Simulation summary

GGA-PBEsol gives the (110) surface of TaW4Ir5 (P4/mmm) (3.9 Å film) a work function of 4.7 eV.
SCAN+rVV10 gives CaAuGa(001) (C2/m, #12) (slab thickness = 10.7 Å) a work function of 3.1 eV.
GGA-PBEsol predicts that the (110) surface of Ru4PdSi5 (P4/mmm) (8.2 Å film) has a work function of 5.0 eV.
HSE12 gives V3GaC(110) (Cmcm, #63) (slab thickness = 11.3 Å) a work function of 3.6 eV.
GGA-PBEsol gives the (10-10) surface of Mg6IrPd2 (P-3m1) (7.9 Å film) a work function of 3.8 eV.
r2SCAN meta-GGA gives Sc2FePt(110) (P4/mmm, #123) (slab thickness = 6.7 Å) a work function of 4.0 eV.
r2SCAN meta-GGA gives the (10-10) surface of Sc3Ga4Ge2 (P-62m) (11.9 Å film) a work function of 3.5 eV.
HSE06 hybrid DFT gives the (100) surface of CaMnRhP2 (I-4m2) (7.9 Å film) (remark: doubtful) a work function of 3.8 eV.
In the lab, VO2 (P21/c) shows a work function of 4.81 eV. r2SCAN meta-GGA predicts that the (100) surface of rutile VO2 (P42/mnm) (4.5 Å film) has a work function of 5.8 eV.
r2SCAN meta-GGA gives a (110)-oriented slab of CrIr4 (thickness ≈ 8 Å, indexed as {210} in the underlying cubic cell, Co substituted for the outermost Ir) (remark: doubtful) a work function of 4.5 eV.
HSE06 hybrid DFT predicts that the (110) surface of Ni4Cu5 (I4/mmm) (10.5 Å film) (remark: doubtful) has a work function of 4.3 eV.
GGA-PBEsol gives Y4Co4Ga(010) (C2/m, #12) (slab thickness = 6.0 Å) a work function of 3.6 eV.
SG4 gives Ta3Mo3C4(110) (P4mm, #99) (slab thickness = 4.4 Å) a work function of 3.6 eV.
r²SCAN+SOC predicts that LiLaSn2(001) (Cmcm, #63) (slab thickness = 11.3 Å) has a work function of 3.7 eV.
GGA-PBEsol gives YNiGa(010) (Pnma, #62) (slab thickness = 8.5 Å) a work function of 3.8 eV.
HSE06 hybrid DFT predicts that TiCu2Al(10-10) (P63/mmc, #194) (slab thickness = 3.5 Å) has a work function of 3.6 eV.
HSE06 hybrid DFT gives a (100) film of Y2RhNiAl (about 8 Å thick (on the ordered crystal's own axes), with In for the outermost Al) a work function of 3.7 eV.
HSE06 hybrid DFT predicts that ScMnGe(001) (I4/mmm, #139) (slab thickness = 13.4 Å) (remark: doubtful: the cells may be in different spin or electronic states, so their differences needn't come from the stated change) has a work function of 2.9 eV.
HSE06 hybrid DFT gives LaFe2Si(11-20) (R3m, #160) (slab thickness = 5.9 Å) (remark: doubtful) a work function of 3.7 eV.
MS-PBEl predicts that the (001) surface of Pd3AuCu (C2/c) (4.5 Å film) has a work function of 5.1 eV.
HISS gives the (100) surface of SrMg4Ga2 (Cmmm) (6.8 Å film) a work function of 3.5 eV.
HSE06 hybrid DFT predicts that HfTe4(110) (P4/mcc, #124) (slab thickness = 18.4 Å) has a work function of 4.6 eV.
TASK predicts that Ba6IrPt(11-20) (R-3, #148) (slab thickness = 7.6 Å) has a work function of 1.6 eV.
HISS+SOC predicts that MgAuZn2(100) (I4/mmm, #139) (slab thickness = 6.0 Å) has a work function of 4.2 eV.
HSE06 hybrid DFT gives Mg2Pd3Sn2(11-20) (R3m, #160) (slab thickness = 4.5 Å) a work function of 4.1 eV.
HSE06 hybrid DFT gives Zr4GaSnC2(11-20) (P-6m2, #187) (slab thickness = 6.6 Å) a work function of 3.1 eV.
r2SCAN meta-GGA predicts that a (001) film of TiCo (about 8 Å thick) has a work function of 4.4 eV.
r²SCAN+SOC gives the (100) surface of ScPd7Ga2 (I4/mmm) (8.0 Å film) a work function of 4.4 eV.
r2SCAN meta-GGA predicts that ScCr2Ga4(101) (I4/mmm, #139) (slab thickness = 7.8 Å) (remark: doubtful) has a work function of 4.7 eV.
r2SCAN meta-GGA predicts that a (100) film of Ba2Au5Ga (about 10 Å thick (on the ordered crystal's own axes), with Cu for the outermost Au) has a work function of 3.5 eV.
GGA-PBEsol predicts that S substituting for I (2-fold site) in a sheet of PdTeI2 (12.5% S) (remark: doubtful) has a work function of 5.7 eV.
HSE06 hybrid DFT predicts that Cr3CAs(110) (Cmcm, #63) (slab thickness = 5.6 Å) (remark: not the ground state; doubtful) has a work function of 3.9 eV.